Simulation summary

We ran RPBE//rev-vdW-DF2 on the reaction Mo(N(CH3)2)4(g) + 4 SiH2I2(g) → MoSi2(s) + 2 SiI4(g) + 4 CH3NCH2(g) + 6 H2(g) (remark: this method missed its lab check, putting depositions too far uphill) and found that its electronic reaction energy is 1.20 eV, its reaction free energy with each gas at 1 bar (200 °C) is -3.64 eV, its reaction free energy with each gas at 1 bar (300 °C) is -4.48 eV and its reaction free energy with each gas at 1 bar (400 °C) is -5.34 eV. When the reaction TiCpCl3(g) + Si2Cl6(g) + 7 H2(g) → TiSi2(s) + 5/2 C2H4(g) + 9 HCl(g) is calculated with rev-vdW-DF2 (remark: this method missed its lab check, putting depositions too far uphill), the electronic reaction energy is 7.41 eV, the reaction free energy with each gas at 1 bar (200 °C) is 5.51 eV, the reaction free energy with each gas at 1 bar (300 °C) is 5.05 eV and the reaction free energy with each gas at 1 bar (400 °C) is 4.62 eV. We ran r²SCAN+rVV10//rev-vdW-DF2 on the reaction 13 Al(CH3CH(CH2)CH3)3(g) + 9/2 [Cu(Me-amd)]2(g) → Cu9Al4(s) + 9 Al(CH3CH(CH2)CH3)2(Me-amd)(g) + 21 CH3C(CH2)CH3(g) + 21/2 H2(g) (Me-amd: N,N'-dimethylacetamidinate) (remark: this method missed its lab check, putting depositions too far uphill) and found that its electronic reaction energy is -6.65 eV, its reaction free energy with each gas at 1 bar (200 °C) is -25.94 eV, its reaction free energy with each gas at 1 bar (300 °C) is -29.35 eV and its reaction free energy with each gas at 1 bar (400 °C) is -32.79 eV. We ran r²SCAN+rVV10//rev-vdW-DF2 on the reaction Ru(PhEt)(chd)(g) + 11 O2(g) → Ru(s) + C6H6(g) + 8 CO2(g) + 6 H2O(g) (PhEt: ethylbenzene, chd: 1,3-cyclohexadiene) (remark: this method missed its lab check, putting depositions too far uphill) and found that its electronic reaction energy is -45.45 eV, its reaction free energy with each gas at 1 bar (200 °C) is -47.17 eV, its reaction free energy with each gas at 1 bar (300 °C) is -47.58 eV and its reaction free energy with each gas at 1 bar (400 °C) is -47.98 eV. When the reaction 6 Al(CH3CH(CH2)CH3)3(g) + 1/2 [ScCl3]2(g) → Al3Sc(s) + 3 Al(CH3CH(CH2)CH3)2Cl(g) + 12 CH3C(CH2)CH3(g) + 6 H2(g) is calculated with rev-vdW-DF2 (remark: this method missed its lab check, putting depositions too far uphill), the electronic reaction energy is 8.12 eV, the reaction free energy with each gas at 1 bar (200 °C) is -3.79 eV, the reaction free energy with each gas at 1 bar (300 °C) is -5.91 eV and the reaction free energy with each gas at 1 bar (400 °C) is -8.04 eV. When the reaction Ti(N(CH3)2)4(g) + 3 Al(C2H5)3(g) → Al3Ti(s) + 4 CH3NCH2(g) + 9 C2H4(g) + 13/2 H2(g) is calculated with optB88-vdW//rev-vdW-DF2 (remark: this method missed its lab check, putting depositions too far uphill), the electronic reaction energy is 13.37 eV, the reaction free energy with each gas at 1 bar (200 °C) is 1.75 eV, the reaction free energy with each gas at 1 bar (300 °C) is -0.27 eV and the reaction free energy with each gas at 1 bar (400 °C) is -2.28 eV. When the reaction Mo(PhEt)2(g) + 32/3 O3(g) → Mo(s) + 16 CO2(g) + 10 H2(g) (PhEt: ethylbenzene) is calculated with rev-vdW-DF2 (remark: this method missed its lab check, putting depositions too far uphill), the electronic reaction energy is -76.22 eV, the reaction free energy with each gas at 1 bar (200 °C) is -86.26 eV, the reaction free energy with each gas at 1 bar (300 °C) is -88.08 eV and the reaction free energy with each gas at 1 bar (400 °C) is -89.91 eV. When the reaction Ni(iPr-dad)2(g) + 4 SiH3Cl(g) → NiSi2(s) + 4 CH3C(CH2)NH2(g) + 2 SiCl2(g) + 2 C2H4(g) + 4 H2(g) (iPr-dad: 1,4-diisopropyl-1,4-diazabutadiene) is calculated with RPBE//rev-vdW-DF2 (remark: this method missed its lab check, putting depositions too far uphill), the electronic reaction energy is 1.54 eV, the reaction free energy with each gas at 1 bar (200 °C) is -3.97 eV, the reaction free energy with each gas at 1 bar (300 °C) is -5.07 eV and the reaction free energy with each gas at 1 bar (400 °C) is -6.17 eV. We ran optB88-vdW//rev-vdW-DF2 on the reaction Nb(N(CH3)2)5(g) + Si2Cl6(g) + 1/2 H2(g) → NbSi2(s) + 5 HCN(g) + 5 CH4(g) + 6 HCl(g) (remark: this method missed its lab check, putting depositions too far uphill) and found that its electronic reaction energy is 10.27 eV, its reaction free energy with each gas at 1 bar (200 °C) is -0.48 eV, its reaction free energy with each gas at 1 bar (300 °C) is -2.44 eV and its reaction free energy with each gas at 1 bar (400 °C) is -4.40 eV. When the reaction Rh(MeCp)(chd)(g) + 9/4 (CH3)3CNH2(g) → Rh(s) + 75/8 C2H4(g) + 9/4 HCN(g) (chd: 1,3-cyclohexadiene) is calculated with RPBE//rev-vdW-DF2 (remark: this method missed its lab check, putting depositions too far uphill), the electronic reaction energy is 7.87 eV, the reaction free energy with each gas at 1 bar (200 °C) is 0.29 eV, the reaction free energy with each gas at 1 bar (300 °C) is -1.11 eV and the reaction free energy with each gas at 1 bar (400 °C) is -2.49 eV. When the reaction Ni(Me-amd)2(g) + 2 AlH(CH3)2(g) → Ni(s) + 2 Al(Me-amd)(CH3)2(g) + H2(g) (Me-amd: N,N'-dimethylacetamidinate) is calculated with rev-vdW-DF2 (remark: this method missed its lab check, putting depositions too far uphill), the electronic reaction energy is -4.84 eV, the reaction free energy with each gas at 1 bar (200 °C) is -4.53 eV, the reaction free energy with each gas at 1 bar (300 °C) is -4.49 eV and the reaction free energy with each gas at 1 bar (400 °C) is -4.45 eV. We ran RPBE//rev-vdW-DF2 on the reaction CoCp(CO)2(g) + 2/3 Si3H8(g) → CoSi2(s) + 5/2 C2H2(g) + 2 CO(g) + 8/3 H2(g) (remark: this method missed its lab check, putting depositions too far uphill) and found that its electronic reaction energy is 4.94 eV, its reaction free energy with each gas at 1 bar (200 °C) is 1.02 eV, its reaction free energy with each gas at 1 bar (300 °C) is 0.29 eV and its reaction free energy with each gas at 1 bar (400 °C) is -0.44 eV. When the reaction Al(C2H5)3(g) + 1/4 [CuCl]4(g) → Cu(s) + Al(C2H5)2Cl(g) + 1/2 C2H4(g) + 1/2 C2H6(g) is calculated with optB88-vdW//rev-vdW-DF2 (remark: this method missed its lab check, putting depositions too far uphill), the electronic reaction energy is -1.25 eV, the reaction free energy with each gas at 1 bar (200 °C) is -1.69 eV, the reaction free energy with each gas at 1 bar (300 °C) is -1.78 eV and the reaction free energy with each gas at 1 bar (400 °C) is -1.86 eV. When the reaction Ta(N(CH3)2)5(g) + 2/3 Si3H8(g) → TaSi2(s) + 5 CH3NCH2(g) + 31/6 H2(g) is calculated with r²SCAN+rVV10//rev-vdW-DF2 (remark: this method missed its lab check, putting depositions too far uphill), the electronic reaction energy is 5.88 eV, the reaction free energy with each gas at 1 bar (200 °C) is -0.73 eV, the reaction free energy with each gas at 1 bar (300 °C) is -1.90 eV and the reaction free energy with each gas at 1 bar (400 °C) is -3.08 eV. We ran r²SCAN+rVV10//rev-vdW-DF2 on the reaction Ta(N(CH3)2)5(g) + 3/2 [AlCl3]2(g) + 2 H2(g) → Al3Ta(s) + 5 CH3NCH2(g) + 9 HCl(g) (remark: this method missed its lab check, putting depositions too far uphill) and found that its electronic reaction energy is 17.87 eV, its reaction free energy with each gas at 1 bar (200 °C) is 10.09 eV, its reaction free energy with each gas at 1 bar (300 °C) is 8.66 eV and its reaction free energy with each gas at 1 bar (400 °C) is 7.24 eV. When the reaction Cu(P(CH3)3)Cp(g) + 9/2 [AlH(CH3)2]2(g) → CuAl2(s) + AlCp(g) + 6 Al(CH3)3(g) + P(CH3)3(g) + 9/2 H2(g) is calculated with RPBE//rev-vdW-DF2 (remark: this method missed its lab check, putting depositions too far uphill), the electronic reaction energy is 2.30 eV, the reaction free energy with each gas at 1 bar (200 °C) is -2.76 eV, the reaction free energy with each gas at 1 bar (300 °C) is -3.72 eV and the reaction free energy with each gas at 1 bar (400 °C) is -4.68 eV. When the reaction PtCl2(CO)2(g) + H2(g) → Pt(s) + 2 CO(g) + 2 HCl(g) is calculated with RPBE//rev-vdW-DF2 (remark: this method missed its lab check, putting depositions too far uphill), the electronic reaction energy is 1.24 eV, the reaction free energy with each gas at 1 bar (200 °C) is -0.20 eV, the reaction free energy with each gas at 1 bar (300 °C) is -0.48 eV and the reaction free energy with each gas at 1 bar (400 °C) is -0.75 eV. When the reaction 3 RhCp(CO)2(g) + 2 Si2H6(g) → Rh3Si4(s) + 3 CpH(g) + 6 CO(g) + 9/2 H2(g) is calculated with RPBE//rev-vdW-DF2 (remark: this method missed its lab check, putting depositions too far uphill), the electronic reaction energy is -1.02 eV, the reaction free energy with each gas at 1 bar (200 °C) is -6.26 eV, the reaction free energy with each gas at 1 bar (300 °C) is -7.28 eV and the reaction free energy with each gas at 1 bar (400 °C) is -8.29 eV. We ran RPBE//rev-vdW-DF2 on the reaction IrH(PF3)4(g) + 1/2 Si2H6(g) → IrSi(s) + 4 PF3(g) + 2 H2(g) (remark: this method missed its lab check, putting depositions too far uphill) and found that its electronic reaction energy is 0.33 eV, its reaction free energy with each gas at 1 bar (200 °C) is -3.07 eV, its reaction free energy with each gas at 1 bar (300 °C) is -3.70 eV and its reaction free energy with each gas at 1 bar (400 °C) is -4.33 eV. We ran optB88-vdW//rev-vdW-DF2 on the reaction Ir(EtCp)(cod)(g) + 15/2 N2H4(g) → Ir(s) + 15 HCN(g) + 18 H2(g) (cod: 1,5-cyclooctadiene) (remark: this method missed its lab check, putting depositions too far uphill) and found that its electronic reaction energy is 16.96 eV, its reaction free energy with each gas at 1 bar (200 °C) is -4.66 eV, its reaction free energy with each gas at 1 bar (300 °C) is -8.14 eV and its reaction free energy with each gas at 1 bar (400 °C) is -11.67 eV. We ran optB88-vdW//rev-vdW-DF2 on the reaction 2 NiSi(s) + Si2H6(g) → 2 NiSi2(s) + 3 H2(g) (remark: not checked against measurements) and found that its electronic reaction energy is -0.30 eV, its reaction free energy with each gas at 1 bar (200 °C) is -1.30 eV, its reaction free energy with each gas at 1 bar (300 °C) is -1.49 eV and its reaction free energy with each gas at 1 bar (400 °C) is -1.68 eV. We ran r²SCAN+rVV10//rev-vdW-DF2 on the reaction 4 IrAl(s) + [Al(N(CH3)2)3]2(g) → 6 AlN(s) + 4 Ir(s) + 3 C(s) + 9 CH4(g) (remark: this method missed its lab check, putting depositions too far uphill) and found that its electronic reaction energy is -11.86 eV, its reaction free energy with each gas at 1 bar (200 °C) is -17.29 eV, its reaction free energy with each gas at 1 bar (300 °C) is -18.24 eV and its reaction free energy with each gas at 1 bar (400 °C) is -19.18 eV. When the reaction 2 RuSi(s) + SiH4(g) → Ru2Si3(s) + 2 H2(g) is calculated with optB88-vdW//rev-vdW-DF2 (remark: not checked against measurements), the electronic reaction energy is -0.82 eV, the reaction free energy with each gas at 1 bar (200 °C) is -1.30 eV, the reaction free energy with each gas at 1 bar (300 °C) is -1.39 eV and the reaction free energy with each gas at 1 bar (400 °C) is -1.49 eV. We ran rev-vdW-DF2 on the reaction Ir(EtCp)(chd)(g) → Ir(s) + 35/4 C(s) + 17/4 CH4(g) (chd: 1,3-cyclohexadiene) (remark: this method missed its lab check, putting depositions too far uphill) and found that its electronic reaction energy is -5.58 eV, its reaction free energy with each gas at 1 bar (200 °C) is -7.75 eV, its reaction free energy with each gas at 1 bar (300 °C) is -8.15 eV and its reaction free energy with each gas at 1 bar (400 °C) is -8.54 eV.